First-principles data

r²SCAN with HSE06's shift gives amorphous 60ZnO-20WO3-11GeO2-9SiO2 (mol%) (remark: a learned potential made the glass) a calculated Tauc gap of 3.84 eV and a refractive index at 633 nm of 1.917.
r²SCAN gives amorphous 55ZnO-25GeO2-20WO3 (mol%) (remark: a learned potential made the glass) a static dielectric constant of 11.4.
r²SCAN with HSE06's shift gives amorphous Ge32Sb31Ga6S31 (remark: a learned potential made the glass) a refractive index at 1550 nm of 4.336.
r²SCAN+D3 predicts that amorphous As24Si11.5S41.3Se23.2 (remark: a learned potential made the glass) has a formation energy of -0.227 eV/atom.
r²SCAN predicts that amorphous Al0.38Si0.37Y0.25O1.045N0.427 (remark: a learned potential made the glass) has a formation energy of -2.633 eV/atom.
r²SCAN predicts that amorphous 83SiO2-13.5Al2O3-3.5B2O3 (mol%) (remark: a learned potential made the glass) has a static dielectric constant of 4.44.
r²SCAN predicts that amorphous W40Ni25P25Si10 (remark: a learned potential made the glass) has a density of 11.95 g/cm³, a mean coordination of 10.7, a mean bond length of 2.633 Å and a formation energy of -0.114 eV/atom.
r²SCAN+rVV10 predicts that amorphous 82.4SiO2-17.6P2O5 (mol%) (remark: a learned potential made the glass) has a density of 2.387 g/cm³, a Young's modulus of 65.6 GPa, a mean coordination of the cations of 4.05, a mean bond length of 1.601 Å and a formation energy of -2.72 eV/atom.
r²SCAN with HSE06's shift gives amorphous Ge10Te30Se60 (remark: a learned potential made the glass; this method failed a lab check: Tauc gap, between like materials) a calculated Tauc gap of 1.08 eV.
r²SCAN with HSE06's shift gives amorphous SiO1.854N0.098 (remark: a learned potential made the glass) a calculated Tauc gap of 7.10 eV and a refractive index at 633 nm of 1.503.
r²SCAN+rVV10 predicts that amorphous Sb26Ge20Se54 (remark: a learned potential made the glass) has a density of 4.989 g/cm³, a Young's modulus of 22.0 GPa, a mean coordination of 2.71, a mean bond length of 2.560 Å and a formation energy of -0.150 eV/atom.
r²SCAN gives amorphous Ge30Nb26Ta24Hf20 oxide (remark: a learned potential made the glass) a static dielectric constant of 13.8.
r²SCAN gives amorphous Ge30Te40Se30 (remark: a learned potential made the glass) a static dielectric constant of 16.3.
r²SCAN with HSE06's shift gives amorphous Ge21Sb13Se40Te26 (remark: a learned potential made the glass; this method failed a lab check: Tauc gap, between like materials) a calculated Tauc gap of 1.14 eV.
r²SCAN with HSE06's shift gives amorphous Si5Se50S45 (remark: a learned potential made the glass; this method failed a lab check: Tauc gap, between like materials) a calculated Tauc gap of 1.75 eV.
r²SCAN+rVV10 gives amorphous Ge37As22Te30S11 (remark: a learned potential made the glass) a density of 4.991 g/cm³, a Young's modulus of 30.6 GPa, a mean coordination of 2.96, a mean bond length of 2.539 Å and a formation energy of 0.0262 eV/atom.
r²SCAN with HSE06's shift predicts that amorphous 39.1La2O3-43.8HfO2-17.2Bi2O3 (mol%) (remark: a learned potential made the glass) has a calculated Tauc gap of 3.82 eV and a refractive index at 633 nm of 2.155.
r²SCAN predicts that Zr0.62La0.38O0.72N0.72 glass (remark: a learned potential made the glass) has a static dielectric constant of 29.8.
r²SCAN+rVV10 predicts that amorphous 82.4SiO2-17.6K2O (mol%) (remark: a learned potential made the glass) has a density of 2.267 g/cm³, a Young's modulus of 41.1 GPa, a mean coordination of the cations of 4.83, a mean bond length of 2.169 Å and a formation energy of -2.84 eV/atom.
r²SCAN with HSE06's shift gives amorphous 66.7SiO2-20K2O-6.7Al2O3-6.7B2O3 (mol%) (remark: a learned potential made the glass) a calculated Tauc gap of 6.39 eV and a refractive index at 633 nm of 1.479.
r²SCAN with HSE06's shift gives amorphous 50.4Al2O3-42.5GeO2-7.1Y2O3 (mol%) (remark: a learned potential made the glass) a calculated Tauc gap of 4.84 eV and a refractive index at 633 nm of 1.741.
r²SCAN with HSE06's shift gives amorphous Ge50Si11S39 (remark: a learned potential made the glass) a refractive index at 1550 nm of 3.367.
r²SCAN+rVV10 predicts that amorphous Ge20Te30S25Se25 (remark: a learned potential made the glass) has a density of 4.204 g/cm³, a Young's modulus of 15.7 GPa, a mean coordination of 2.45, a mean bond length of 2.431 Å and a formation energy of -0.106 eV/atom.
HSE06 predicts that amorphous Ge20As40Se40 (remark: a learned potential made the glass) has a calculated gap without tail states of 1.95 eV.
r²SCAN+rVV10 gives amorphous Ge44Hf25Pb20Si11 oxide (remark: a learned potential made the glass) a density of 6.029 g/cm³, a Young's modulus of 61.1 GPa, a mean coordination of the cations of 4.87, a mean bond length of 2.029 Å and a formation energy of -2.35 eV/atom.
r²SCAN gives amorphous Fe38Co29B22Ta11 (remark: a learned potential made the glass) a density of 9.316 g/cm³, a mean coordination of 12.0, a mean bond length of 2.480 Å and a formation energy of -0.0156 eV/atom.
r²SCAN+rVV10 gives amorphous Al0.5Si0.28Y0.22O0.998N0.428 (remark: a learned potential made the glass) a density of 3.641 g/cm³, a Young's modulus of 152 GPa, a mean coordination of the cations of 4.72, a mean bond length of 1.955 Å and a formation energy of -2.70 eV/atom.
r²SCAN+rVV10 gives amorphous 44.9In2O3-55.1ZnO (mol%) (remark: a learned potential made the glass) a density of 6.444 g/cm³, a Young's modulus of 104 GPa, a mean coordination of the cations of 5.05, a mean bond length of 2.106 Å and a formation energy of -1.69 eV/atom.
r²SCAN predicts that amorphous Ge30S48Se22 (remark: a learned potential made the glass) has a static dielectric constant of 6.58.
r²SCAN+rVV10 predicts that amorphous Ge25Te50S25 (remark: a learned potential made the glass) has a density of 4.578 g/cm³, a Young's modulus of 18.9 GPa, a mean coordination of 2.54, a mean bond length of 2.513 Å and a formation energy of -0.0554 eV/atom.
r²SCAN+rVV10 gives amorphous Ta2O5 (remark: a learned potential made the glass) a density of 7.724 g/cm³, a Young's modulus of 103 GPa, a mean coordination of the cations of 5.79, a mean bond length of 1.964 Å and a formation energy of -3.03 eV/atom.
r²SCAN gives amorphous As25Se60Te15 (remark: a learned potential made the glass) a static dielectric constant of 12.8.